First-principles data

Ge3S2Te4 (P3m1), +1% biaxial strain in the (0001) plane
functional: r2SCAN+rVV10
cell parameter a: 3.704 Å
length of lattice vector c: 19.46 Å
calculated density: 5.691 g/cm³
⟨dNN⟩: 2.664 Å
minimum first-shell distance around Ge: 2.508 Å
first-shell Ge bond distance (max.): 2.783 Å

ordered GaP₀.₅As₀.₅ (Cm, no. 8), +3% biaxial strain in the (010) plane
functional: r2SCAN
cell parameter a: 13.42 Å
cell parameter along the b axis: 3.879 Å
length of lattice vector c: 7.011 Å
calculated density: 4.535 g/cm³
⟨dNN⟩: 2.417 Å
minimum first-shell distance around As: 2.456 Å